[RPBE] Mg diffusion along the Σ5 (310)[001] symmetric tilt grain boundary in bcc Mo (remark: the same calculation in r2SCAN missed its lab check; may depend on the cell's width): migration barrier of the Mg interstitial or interstitialcy (along [001]) = 0.94 eV, migration barrier of the Mg interstitial or interstitialcy (along [1-30]) = 0.94 eV
[harmonic transition-state theory on RPBE//rev-vdW-DF2] the reaction Ni(PF3)3* → Ni(PF3)2* + PF3* on Al-terminated Ni2Al3(10-11) (remark: an adsorbate has partly split; no saddle was found on the path): log10 of the backward rate constant in s⁻¹ (300 °C, per site at unit coverages) = -4.6
[HISS] 4H-SiC (P63mc), B on C's site next to a vacancy of Si, on the hexagonal site of Si and the quasi-cubic site of C, net spin 1 μB at charge +2 and 0 μB at charge +1, in a metastable form at charge +1 (remark: it has rearranged away from the named sites; a lower state was found; one charge is never the lowest (negative U); the same atoms are lower as another defect; other motions may carry the capture; the carrier moves to other atoms on the way, and a lower barrier may exist; such barriers missed their lab check, and real ones can be far lower): Marcus capture barrier (hole capture at charge +1) = 0.93 eV
[DFT-r2SCAN] H diffusion along the coincidence interface of Cu(111) with C-terminated 3C-SiC(-1-1-1), matched at 13:9 surface cells, rotated by 13.9°, SiC strained by -1.4% and -1.4% (remark: this method missed its lab check; an idealized interface): activation energy including any defect formation (along [-101]) = 0.79 eV, activation energy including any defect formation (along [1-21]) = 0.79 eV, activation energy in the easiest direction minus the bulk's = 0.43 eV, activation energy in the easiest direction minus the bulk's, plus the segregation energy = -0.06 eV
[DD-RSH-CAM] Al2SbAs (P-4m2), interstitial Si, an ordered alloy (remark: a lower state may be missing; spin-orbit coupling matters here, and is left out; this method missed its lab check): transition level above valence band (+2/0) = 0.97 eV, transition level below conduction band (+2/0) = 0.45 eV
[DFT-r2SCAN] rutile GeO2 (P42/mnm), Os on Ge's site, net spin 3 μB at charge +1 and 2 μB at charge 0 (remark: the spin is unsure; such barriers missed their lab check, and real ones can be far lower): classical capture barrier from the configuration-coordinate curves (electron capture at charge +1) = 0.30 eV, Marcus capture barrier (electron capture at charge +1) = 0.29 eV, classical capture barrier from the configuration-coordinate curves (hole capture at charge 0) = 0.04 eV, Marcus capture barrier (hole capture at charge 0) = 0.03 eV
[RPBE//r²SCAN+rVV10] 2×1-reconstructed Si(100) surface with each dimer atom capped by a single hydrogen atom, reaction Si-H* + AlMe2Cl → Si-Me* + AlHMeCl (ligand's swap with surface hydrogen), 1.18 nm² cell (remark: not checked against measurements): activation barrier (from the adsorbed state) = 1.26 eV, transition-state energy (relative to the separated reactants) = 1.46 eV, reverse barrier (from the adsorbed products) = 0.87 eV, overall barrier (largest rise from any state to a later one, desorption included) = 1.46 eV
[TASK] interstitial hydrogen close to the interface between Si3N4 and GaN(1-100), 4.6 Å into the amorphous Si3N4 from interface 2, bonded to 1 N at charge +1, bonded to 1 Si at charge -1 (remark: one site in one model; one charge is only metastable; the same calculation in HSE06 missed its lab check): transition level above valence band of GaN (+1/0) = 5.68 eV, transition level above valence band of GaN (+1/-1) = 3.37 eV
[r²SCAN+rVV10] CoSi2(001)/Pca2_1-Hf0.5Zr0.5O2(001)/CoSi2(001) junction in short circuit with Si termination of both electrodes, 8 cation planes thick, ordered alloy, fluorite-type CoSi2 strained to fit the film, abrupt single-domain model, polarization counted from cubic fluorite, with 1 O added for each outermost cation at its top interface, polarized toward the top interface, at the interface that the polarization points toward (remark: not checked against measurements; the electrode is strained by up to 5.1%; an electrode reconstructed): distance from the film's outermost cations to the electrode's first plane = 2.71 Å, buckling of the electrode's first plane = 0.10 Å, Bader charge of the nearer half of the electrode = 9.72 e/nm², mean Bader charge of the film's outermost O = -1.46 e, greatest height of the film's O beyond its outermost cations = 1.07 Å
[PBEsol ΔSCF on r²SCAN+rVV10 geometries] bare InP(110) surface, Si atom (bonded to 3 C and Cl) of intact adsorbed SiMe3Cl, coverage 0.68 per nm² (remark: its lab check passed, but had no case like this): core-level Si 2p3/2 binding energy (from the vacuum level of the adsorbate-free surface, calibrated to one measured line) = 106.54 eV
[DFT-r2SCAN] indium gallium oxide (amorphous, 1 In per 5 Ga), O atom (bonded to 1 In and 2 Ga; 3.79 Å from the defect) at an O vacancy holding two H (charge +2; as one H on metal and a hydroxyl; the missing O was bonded to 1 In and 2 Ga; nearest metals Ga at 1.8 Å, Ga at 1.9 Å, In at 2.5 Å, Ga at 3.2 Å and Ga at 3.6 Å) (remark: not checked against measurements; a learned potential made the glass; without the cell's charged background, about 0.2 eV higher per unit of positive charge; with the core hole its sign may differ): initial-state O 1s binding-energy shift (relative to its element's mean in the defect-free film) = 0.05 eV, initial-state O 1s binding-energy shift (relative to the same atom without the defect) = 0.26 eV
[transition-state theory with Eckart tunneling on CCSD(T)//ωB97X-D3(BJ)] protolytic elimination of HCl from SiCl2F2 + HF to form SiClF3 in the gas phase (remark: the same calculation in ωB97M-V missed its lab check on rates): log10 of the rate constant in cm³ molecule⁻¹ s⁻¹ (100 °C, high-pressure limit) = -29.6, log10 of the rate constant in cm³ molecule⁻¹ s⁻¹ (200 °C, high-pressure limit) = -26.1, log10 of the rate constant in cm³ molecule⁻¹ s⁻¹ (300 °C, high-pressure limit) = -23.8, log10 of the rate constant in cm³ molecule⁻¹ s⁻¹ (400 °C, high-pressure limit) = -22.1
[PBEsol + non-self-consistent spin-orbit coupling on rescaled r²SCAN geometries] Pt2Al3 (P-3m1, #164), freestanding 0.63-nm-thick (01-12)-oriented thin film, 9 atomic layers, 300 K, current along [01-1-1] (remark: not checked against measurements): ballistic conductance per width (Fermi level shifted by -0.2 eV) = 3.48 G₀/nm, ballistic conductance per width (Fermi level shifted by -0.1 eV) = 3.42 G₀/nm, ballistic conductance per width (Fermi level shifted by +0.1 eV) = 2.69 G₀/nm, ballistic conductance per width (Fermi level shifted by +0.2 eV) = 2.11 G₀/nm
[HISS] Zr on Si's site near the interface of orthorhombic Hf0.5Zr0.5O2(100) on amorphous SiO2, 1.5 Å into the amorphous SiO2 from interface 1, at a site bonded to 4 O (remark: one site in one model; shallow levels aren't counted): stable charge with the Fermi level at the VBM of orthorhombic Hf0.5Zr0.5O2 = 0.00 e, stable charge with the Fermi level at the CBM of orthorhombic Hf0.5Zr0.5O2 = -1 e
[rev-vdW-DF2 with HSE06 band edges] ordered Ga0.5Al0.5Sb (P-4m2, #115), silicon dopant on a gallium site, an ordered alloy, with the pure elements as reservoirs (remark: not checked against measurements): formation energy with Fermi level in mid gap = 0.96 eV, most stable charge with Fermi level in mid gap = 1 e
[DFT-HSE06] anatase TiO2, nitrogen dopant on an oxygen site paired with a magnesium dopant on a titanium site, charge 0, spin 1/2, about Cs symmetry, nucleus: N with 1 O at 1.36 Å and 2 Ti at 1.95 to 2.02 Å, part of the defect and with the most spin: principal ¹⁴N hyperfine value (smallest in size) = -7.76 MHz, principal ¹⁴N hyperfine value (middle in size) = -11.6 MHz, principal ¹⁴N hyperfine value (largest in size) = 97.1 MHz, core-polarization part of the isotropic ¹⁴N hyperfine coupling = -36.2 MHz
[rev-vdW-DF2] (110) face of zinc-blende ZnS covered with one H2S per outermost zinc atom, with one in three molecules dissociated into SH and H, band of the S-H stretch of weakly hydrogen-bonded SH bonded to three Zn (one mode per cell) at the reacting site after the step S-H* + HfCl4 → S-HfCl3* + HCl, 1.2 nm² cell (remark: the product may have lower forms): harmonic wavenumber = 2269 cm-1
[LAK ΔSCF on r²SCAN geometries] amorphous indium gallium zinc oxide with an atomic ratio of In:Ga:Zn = 2:3:1, O atom (neighbours Ga at 1.85 Å (which has 5 O), Ga at 1.89 Å (5 O), Zn at 2.18 Å (4 O); 2.87 Å from the defect) at an O vacancy holding one H (charge -1; as H on metal; the missing O was bonded to 1 In, 1 Ga and 1 Zn; nearest metals In at 1.8 Å, Zn at 2.1 Å, Ga at 2.3 Å, In at 3.2 Å and In at 3.3 Å) (remark: not checked against measurements; a learned potential made the glass; it may ionize in a larger cell; metals trap two of the electrons, and in HSE06 such forms are almost never as stable as charge +1; includes a lasting rearrangement of the glass; without the cell's charged background, about 0.2 eV higher per unit of positive charge): core-level O 1s binding-energy shift (relative to its element's mean in the defect-free film) = -0.28 eV
[ωB97X-D3(BJ)] transition state for the gas-phase ligand-exchange reaction InCl3 + SiH2I2 → InCl2I + SiH2ClI, singlet path: magnitude of the imaginary frequency = 130 cm-1, total Hirshfeld charge on the first reactant's atoms = -0.09 e
[r²SCAN ΔSCF on r²SCAN+rVV10 geometries] (0001) surface of ruthenium with every fcc hollow occupied by one hydrogen atom, C atom (in a molecule with no bond to the surface; bonded to N and 2 C; C-N 1.38 Å, C-C 1.40 to 1.41 Å) of intact adsorbed benzotriazole, coverage 0.99 per nm² (remark: not checked against measurements): initial-state part of the C 1s shift (relative to C bonded to N and 2 C in gaseous benzotriazole, 1.38, 1.40 and 1.41 Å from its heavy neighbours, after adding the adsorbate-free surface's work function) = 0.42 eV
[r²SCAN on HSE06 geometries] zinc-blende GaP (F-43m), S on P's site next to S on P's site, charge +1, spin 1/2, about C2v symmetry, nucleus: P with 4 Ga at 2.35 to 2.36 Å, 9.7 Å from the atom with the most spin, mean of 4 alike (remark: this charge is never the stable one): net spin on the atom (in its Voronoi cell) = 0.002 electrons
[DFT-HSE06] sulfur-substituted monoclinic HfO2, space group P21/c, with S on 3.12% of anion sites, stress-free, Hf32O62S2 cell (remark: not checked against measurements): mean optical permittivity = 4.47
[LAK on r²SCAN geometries] amorphous indium gallium zinc oxide with an atomic ratio of In:Ga:Zn = 3:1:1, In atom (neighbours O at 2.09, 2.11, 2.12, 2.16, 2.19 and 2.29 Å; nearest metal Zn at 3.25 Å; 2.58 Å from the defect) at interstitial H (charge +1; as a hydroxyl; nearest metals In at 2.6 Å, In at 2.6 Å, In at 2.6 Å, Ga at 2.7 Å and In at 2.8 Å) (remark: such values missed their lab check, which had only other elements; a learned potential made the glass; includes a lasting rearrangement of the glass): quadrupole coupling C_Q of ¹¹⁵In = -144 MHz, field-gradient asymmetry η = 0.69
[r²SCAN+rVV10//rev-vdW-DF2] reaction Rh(MeCp)(chd)* → Rh(cyclo[CH2CHCHCHCHCH])(MeCp)* + H* on Rh(211) precovered with 7.9 O per nm², 1.78 nm² cell, chd: 1,3-cyclohexadiene (remark: the same calculation in rev-vdW-DF2 missed its lab check on clean surfaces' barriers; the surface itself rearranges; the layer rearranges into a higher form than its reference, and a lower one may exist; the slab's lower magnetic state isn't used; it binds differently on the clean surface; the clean surface's value is doubtful): energy of the transition state less that on the clean surface, both relative to the gas = 2.54 eV
[RPBE on rescaled rev-vdW-DF2 geometries] substitutional In at the Ti site 4.6 Å below the Si/Ti-terminated C54-TiSi2(131) surface, axes a < b < c (remark: the same calculation in rev-vdW-DF2 missed its lab check on pure metals): substitution energy (In taken from gaseous InH3 minus 3/2 H2, Ti returned to solid Ti) = 2.03 eV
[r²SCAN+rVV10] Y-doped tetragonal (P42/nmc) Hf0.25Zr0.75O2 with Y on 6.25% of cation sites and compensating vacancies on 1.56% of O sites, stress-free, one quasi-random Zr23Hf7Y2O63 cell: shortest edge of the pseudocubic cell = 5.089 Å, middle edge of the pseudocubic cell = 5.096 Å, longest edge of the pseudocubic cell = 5.176 Å
[ωB97M-V//ωB97X-D3(BJ)] product complex of the gas-phase ligand exchange Hf(N(CH3)2)4 + AlI3 → Hf(N(CH3)2)3I + Al(N(CH3)2)I2, singlet (remark: not checked against measurements): enthalpy at 298 K relative to the separated reactants = -272.8 kJ/mol
[r²SCAN+rVV10] HfS2:Ta (space group P-3m1) with Ta substituting 4.17% of Hf, [Ta_Hf] = 6.2×10²⁰ cm⁻³, bulk layered crystal, periodic array of neutral dopants, at the undoped r2SCAN+rVV10 lattice, site symmetry -3m (remark: not checked against measurements; another form is close in energy, and other methods may prefer it): mean nearest-neighbor distance of Ta = 2.485 Å, displacement of Ta from the lattice site = 0.00 Å, magnetic moment per dopant = 0.93 μB, mean nearest-neighbor distance of the replaced atom in the undoped host = 2.539 Å, mean linear lattice strain if the cell were freed = -0.184 %, lattice strain along c if the cell were freed = 0.016 %
[DFT-PBEsol] Ru at the Ir(111)‖3C-SiC(111) coincidence interface, SiC being Si-terminated, one solute atom per 0.77 nm², matched at 4:3 surface cells, rotated by 30°, SiC strained by 1.9% and 1.9% (remark: the same calculation in r2SCAN missed its lab check; an idealized interface, with no sites tried inside the SiC; the conductor would break within itself first; includes a transfer of charge that parted faces wouldn't have): Rice-Wang change in the work of separation per solute atom (negative if embrittling) (solute on the SiC fracture surface) = 0.43 eV
[CCSD(T)//ωB97X-D3(BJ)] gas-phase CH3CH2I activation by RuCl2(CO)2 through oxidative addition to yield Ru(C2H5)Cl2I(CO)2 (remark: the same calculation in ωB97M-V missed its lab check on activation energies; backside and radical paths weren't searched; its basis overbinds saddles with such heavy atoms, so the barrier is probably too low): activation enthalpy at 298 K (from separated reactants, singlet path) = 12.3 kJ/mol
[r²SCAN with HSE06 band edges] rhombohedral BaTiO3, argon interstitial defect (remark: the carriers may be the host's own; a lower state may be missing; the guest may have taken a host atom's site; a further charge may be stable): highest stable charge = 3 e
[ωB97X-D3(BJ)] gas-phase oxidative addition Ir(hfac)(CO)2 + N2H4 → Ir(hfac)(NH2)2(CO)2, hfac: hexafluoroacetylacetonate: N-N distance (broken bond, in the product) = 2.92 Å, N-N Mayer bond order (broken bond, in the product) = 0.00, Ir-N distance (shorter new bond in the product) = 2.02 Å, Ir-N Mayer bond order (shorter new bond in the product) = 0.89, Ir-N distance (longer new bond in the product) = 2.03 Å, Ir-N Mayer bond order (longer new bond in the product) = 1.01